r2SCAN run on Be3SiP2Se2 (P-4m2, no. 115), (001) surface plane finished: E_surf = 0.96 J/m^2
AMSET without the carriers' screening of phonons (r²SCAN's bands fitted to HSE06's, with spin-orbit coupling) run on ordered Hg0.75Zn0.25S (P3121, no. 152) finished: hole mobility at 600 K (AMSET) = 3 cm2/V·s, p-type PF_max (AMSET, 600 K) = 4.2 μW/(cm K²), p-type Seebeck coefficient S (10¹⁹ cm⁻³, 600 K, AMSET) = 457 uV/K, maximum p-type thermoelectric figure of merit at 600 K (assumed κ_L) = 0.23, AMSET-calculated p-type mobility at 600 K along the axis with the second-highest mobility = 2 cm2/V·s, 1/τ_POP (holes, pure crystal, 600 K) = 470.1 per ps
r²SCAN+rVV10 run on tungsten sulfoselenide (P-6m2, no. 187), (10-18) surface plane (remark: may be polar) finished: E_surf = 1.54 J/m^2
r2SCAN run on Ni3PdAs4 (P-3m1, no. 164), spin-orbit: if heavy finished: electrical resistivity of a square nanowire 8 nm wide at 300 K (r2SCAN, with any SOC correction) = 34.3 μΩ·cm